First-principles data

compound  space group  case  functional  remark  result
Mn2CoO6  P-31m, trigonal  nanosheet, N = 2 layers  DFT-r2SCAN  -  largest local magnetic moment (spin contribution) 2.892 μB
MgWRh2  P4/mmm  -  DFT-PBEsol  -  lowest optical phonon frequency at Γ (imaginary shown as negative) 136.4 1/cm
CsAuF6  R-3m, rhombohedral  (11-20) facet, 16.1 Å thick film  DFT-HSE06  -  conduction band minimum below the vacuum level 5.8 eV
Y4SeS2  R-3m  Br substituting for S, 1 in 8  DFT-r2SCAN  -  lattice constant a 3.924 Å; unit cell dimension c 38.55 Å; average distance from the dopant site to its 6 nearest neighbors 2.916 Å; change in cell volume per atom 1.097 %
Ru2CoAl3  P4/mmm  (101) surface, 13.9 Å film  HISS  doubtful: it includes the strain energy of another functional's geometry  surface energy γ 2.9 J/m²
TiPdNi4  F-43m  -  OFR2  -  electronic DOS in a window of about ±0.4 eV centered on the Fermi energy 1.101 states/eV per atom
chalcopyrite-type ZnSnP2  -  Mo dopant on a Sn site (MoSn), substitution level 1/10  WC  -  cell spin magnetic moment 2 μB; largest local magnetic moment (spin contribution) 1.091 μB
HfZrCTe  P63mc  neutral Te-on-Hf antisite, 32-atom cell, from the pure elements  DFT-r2SCAN  -  energy of formation 5.8 eV
Be2Zn3SSe4  I-4m2, tetragonal  (100) facet, 3.8 Å thick film  DFT-r2SCAN  -  conduction band minimum below the vacuum level 2.6 eV
Y3Rh2AuIn3  P-62m, hexagonal  Cd dopant on an In site (CdIn), x_Cd = 11.1%  DFT-PBEsol  -  electronic DOS in a window of about ±0.4 eV centered on the Fermi energy 0.631 states/eV per atom
Pb3S2Se  P21/m  (010) surface, 6.0 Å film  DFT-HSE06  -  calculated direct gap Eg,dir 2.145 eV
SrPtTeO6  P312, trigonal  (11-20) facet, 5.2 Å thick film  TM  doubtful: it includes the strain energy of another functional's geometry  surface energy γ 1.5 J/m²
LaBiO2Se  P21/m, monoclinic  (110) facet, 10.3 Å thick film  DFT-PBEsol  -  ionization potential (IP) 5.1 eV
V4Mo2MnFe  Pmm2  -  DFT-r2SCAN  -  modulus of rigidity (Hill average) 102.9 GPa; Young's modulus (Voigt–Reuss–Hill average) 270.5 GPa; alloy formation enthalpy from the Pmma parent compounds V2MoMn and V2MoFe 25.53 meV atom⁻¹; ν_VRH 0.314; speed of sound (longitudinal, polycrystalline) 6.848 km s⁻¹; transverse acoustic velocity vT in polycrystalline form 3.564 km s⁻¹
BaIn  Cmcm, orthorhombic  -  DFT-HSE06  -  calculated VBM–CBM gap 0.0 eV
Nb3TeI7  P3m1  sheet, 1 layer  rev-vdW-DF2  doubtful  conduction band minimum below the vacuum level 4.2 eV
HfSe  I41md  (100) surface, 10.6 Å film  DFT (LDA)  doubtful: the gap is so narrow that the bands may be crossed or inverted  calculated direct gap Eg,dir 0.116 eV
Ga4Al3As4Sb3  P1, triclinic  C dopant on an As site (CAs) (site 3 of 4), substitution level 1/8  DFT-HSE06  doubtful: it includes the strain energy of another functional's geometry  energy of substitution 3.1 eV
TiCo2Al2  R3m  -  EAM (force field)  doubtful: it relaxed to a cell whose proportions differ from the given one's by over 8%  modulus of rigidity (Hill average) 45.15 GPa; Young's modulus (Voigt–Reuss–Hill average) 118.8 GPa; elastic stiffness c11 184.8 GPa; elastic stiffness c12 79.74 GPa; elastic stiffness c13 63.46 GPa; elastic stiffness c33 183.1 GPa
TiSiC2  R3m  -  PET-MAD-S 1.6+D3(BJ) (machine-learned potential)  -  enthalpy of formation -0.3 eV per atom
HoAu2  I4/mmm, tetragonal  -  MACE-MPA-0 (machine-learned potential)  -  enthalpy of formation -0.9 eV per atom
Cu2SnBr6  R-3, rhombohedral  nanosheet, N = 2 layers  HISS  -  calculated VBM–CBM gap 2.2 eV
YSc2Hf3N6  C2/m, monoclinic  neutral antisite Hf on the Sc sublattice (HfSc), 36-atom supercell, referenced to the pure elements  MACE-MPA-0 (machine-learned potential)  -  energy of formation 0.6 eV
Zr4PdAg  P4/mmm, tetragonal  neutral Zr vacancy defect (VZr) (12-fold site), 24-atom supercell  DFT-r2SCAN  -  average outward displacement of the defect's nearest neighbors -0.106 Å; maximum change in position of a host atom 0.270 Å
SrLaAgSe3  P21/m, monoclinic  (100) facet, 22.9 Å thick film  vdW-DF3-opt2  -  conduction band minimum below the vacuum level 4.2 eV
PbB2Se4  I422, tetragonal  (100) facet, 14.8 Å thick film  DFT (LDA)  doubtful: it includes the strain energy of another functional's geometry  surface energy γ 0.3 J/m²
Pt7Sn3  C2/m, monoclinic  (100) facet, 15.2 Å thick film  DFT-r2SCAN  -  electronic DOS in a window of about ±0.2 eV centered on the Fermi energy 0.320 states/eV per atom
HfPtAl  P-62m, hexagonal  Ag dopant on a Pt site (AgPt) (next to 3 Al and 6 Hf), substitution level 1/9  DFT-HSE06  -  electronic DOS in a window of about ±0.4 eV centered on the Fermi energy 0.254 states/eV per atom
BaIr2Sn2  Fddd, orthorhombic  (010) facet, 11.5 Å thick film  DFT-r2SCAN  -  workfunction 3.7 eV
CaLa6Te8  I4/mmm, tetragonal  neutral H interstitial (H_i), 30-atom supercell  DFT-PBEsol  doubtful  electronic DOS in a window of about ±0.4 eV centered on the Fermi energy 0.421 states/eV per atom
MnRhP  Pnma, orthorhombic  (010) facet, 3.6 Å thick film  PBEsol+DMFT  -  largest long-lived d-shell local moment in the paramagnetic state 3.449 μB; largest instantaneous d-shell moment m_inst 3.620 μB
HfTi3N4Se2  Cm, monoclinic  -  PET-OMat-S (machine-learned potential)  -  modulus of rigidity (Hill average) 76.94 GPa; Young's modulus (Voigt–Reuss–Hill average) 195.8 GPa; maximum phonon frequency at Γ (simulation cell) 666.1 1/cm; alloy formation enthalpy from the P-3m1 parent compounds Ti2N2Se and Hf2N2Se 15.61 meV atom⁻¹; ν_VRH 0.273; speed of sound (longitudinal, polycrystalline) 6.141 km s⁻¹